| compound | space group | system | functional | remark | result |
|---|---|---|---|---|---|
| Rh3IrZn | C2/m | recoil-free γ-ray resonance absorption by iridium-193 | r²SCAN | - | ΔE_Q(Ir) -0.94 mm/s; zz component of the Ir electric-field-gradient tensor in its principal axis system -5.84 ×10²¹ V/m²; asymmetry parameter of the electric field gradient at Ir 0.54 |
| Ta3NbPt | P21/m | - | r²SCAN | - | zz component of the Pt electric-field-gradient tensor in its principal axis system 19.9 ×10²¹ V/m²; asymmetry parameter of the electric field gradient at Pt 0.58 |
| BaIrSn | P21/c | - | r²SCAN | - | Ir NQCC (absolute value) 592 MHz; highest ν_NQR(Ir) 307 MHz |
| AgIrF6 | C2/m | - | r²SCAN | - | asymmetry parameter of the electric field gradient at Ag 0.11; zz component of the Ir electric-field-gradient tensor in its principal axis system 35.6 ×10²¹ V/m²; asymmetry parameter of the electric field gradient at Ir 0.35; Ir NQCC (absolute value) 703 MHz; highest ν_NQR(Ir) 359 MHz |
| Ti8V2Ir | C2/m | recoil-free γ-ray resonance absorption by iridium-193 | r²SCAN | - | ΔE_Q(Ir) 0.39 mm/s; zz component of the Ir electric-field-gradient tensor in its principal axis system 2.56 ×10²¹ V/m²; asymmetry parameter of the electric field gradient at Ir 0.01 |
| SrTaF7 | P21/m | W substituting for Ta (W_Ta) | r²SCAN with HSE06 band edges | Its formation energy is below zero at every Fermi level, so either the crystal takes up this defect in bulk, or a competing phase that would limit it isn't listed | ε(+/0) − E_v 4.86 eV; E_c − ε(+/0) 2.99 eV; ε(0/-) − E_v 6.33 eV; E_c − ε(0/-) 1.52 eV |
| Co3Ir | Pmm2 | - | r²SCAN with spin–orbit coupling | - | MAE density 1.86 MJ/m³; MCA energy 0.18 meV per magnetic atom; magnetocrystalline anisotropy field μ₀H_A 3.1 T |
| antiperovskite Co3PdN | - | - | r²SCAN | - | stiffness matrix element C44 56.6 GPa |